Simulation summary

formula  symmetry  functional  average Li-site bond length (14 nearest neighbors) [Å]
RbLiO6  C2/m  r2SCAN  2.724